BaCu2Ge2Lu in P-3m1, trigonal
functional: DFT (PBEsol)
remark: without LO-TO splitting
maximum zone-center phonon frequency (no LO-TO splitting): 215 cm-1

AsBaClSr in R3m, rhombohedral
functional: DFT (PBEsol)
remark: without LO-TO splitting
maximum zone-center phonon frequency (no LO-TO splitting): 158 cm-1

F6RhZn in R-3, rhombohedral, +1.6% isotropic strain within the (0001) plane
functional: DFT (PBEsol)
remark: without LO-TO splitting
maximum zone-center phonon frequency (no LO-TO splitting): 599 cm-1

Cd3HgZn2Te6 in P3m1
functional: DFT (r2SCAN)
remark: without LO-TO splitting
maximum zone-center phonon frequency (no LO-TO splitting): 187 cm-1

Gd2BiO2 in I4/mmm, +0.5% uniaxial strain along [001]
functional: DFT (r2SCAN)
remark: without LO-TO splitting
maximum zone-center phonon frequency (no LO-TO splitting): 509 cm-1

GeO8Si2Sn in Cmmm, orthorhombic
functional: DFT (PBEsol)
remark: without LO-TO splitting
maximum zone-center phonon frequency (no LO-TO splitting): 860 cm-1

GaNbO6Pb2 in P4/mmm, tetragonal
functional: MACE-MPA-0 (machine-learned potential)
remark: without LO-TO splitting
maximum zone-center phonon frequency (no LO-TO splitting): 672 cm-1

Br4CsInRb2 in P2/m, monoclinic, +2.4% [010] uniaxial strain
functional: DFT (r2SCAN)
remark: without LO-TO splitting
maximum zone-center phonon frequency (no LO-TO splitting): 102 cm-1

AgAl3Ti2 in Cmmm, orthorhombic, +0.75% isotropic strain within the (010) plane
functional: hybrid DFT (HSE06)
remark: without LO-TO splitting
maximum zone-center phonon frequency (no LO-TO splitting): 330 cm-1

anti-NiAs-type NNb, +1.6% [0001] uniaxial strain
functional: hybrid DFT (HSE06)
remark: without LO-TO splitting
maximum zone-center phonon frequency (no LO-TO splitting): 677 cm-1

Ca2O6RuSc in Fm-3m, cubic
functional: DFT (PBEsol)
remark: not the ground state; doubtful; without LO-TO splitting
maximum zone-center phonon frequency (no LO-TO splitting): 860 cm-1

Cs2H4Zn in I4/mmm, tetragonal
functional: DFT (r2SCAN)
remark: without LO-TO splitting
maximum zone-center phonon frequency (no LO-TO splitting): 1275 cm-1

B2 AlRh, +1% isotropic strain within the (111) plane
functional: hybrid DFT (HSE06)
remark: without LO-TO splitting
maximum zone-center phonon frequency (no LO-TO splitting): 292 cm-1

Cd2Hg5Te7 in R3m, rhombohedral
functional: DFT (PBEsol)
remark: without LO-TO splitting
maximum zone-center phonon frequency (no LO-TO splitting): 150 cm-1

HfMoSe2Te2 in P-6m2, hexagonal
functional: rev-vdW-DF2
remark: without LO-TO splitting
maximum zone-center phonon frequency (no LO-TO splitting): 308 cm-1

BaGa3Pd in I4mm, tetragonal
functional: DFT (PBEsol)
remark: without LO-TO splitting
maximum zone-center phonon frequency (no LO-TO splitting): 183 cm-1

MoNbRuTi in F-43m, cubic
functional: DFT (r2SCAN)
remark: without LO-TO splitting
maximum zone-center phonon frequency (no LO-TO splitting): 265 cm-1

GeNbSi5Ti2 in C2, monoclinic
functional: DFT (PBEsol)
remark: without LO-TO splitting
maximum zone-center phonon frequency (no LO-TO splitting): 401 cm-1

Ag3K3P2 in R-3m, rhombohedral
functional: DFT (r2SCAN)
remark: without LO-TO splitting
maximum zone-center phonon frequency (no LO-TO splitting): 314 cm-1

Ir2Pt in P-3m1, trigonal
functional: DFT (r2SCAN)
remark: without LO-TO splitting
maximum zone-center phonon frequency (no LO-TO splitting): 186 cm-1

Al3As2B2P3 in R3m, rhombohedral, (0001)-plane biaxial strain: +1.5%, cell clamped out of plane
functional: MACE-MPA-0 (machine-learned potential)
remark: without LO-TO splitting
maximum zone-center phonon frequency (no LO-TO splitting): 548 cm-1

AsLa2P4Sc3 in Imm2, orthorhombic, +2.4% isotropic strain within the (010) plane
functional: DFT (r2SCAN)
remark: without LO-TO splitting
maximum zone-center phonon frequency (no LO-TO splitting): 319 cm-1

InLaY2 in Pmm2, orthorhombic
functional: DFT (r2SCAN)
remark: without LO-TO splitting
maximum zone-center phonon frequency (no LO-TO splitting): 143 cm-1

GeSiTa2Zr2 in P4mm, tetragonal
functional: PET-OMat-S (machine-learned potential)
remark: without LO-TO splitting
maximum zone-center phonon frequency (no LO-TO splitting): 375 cm-1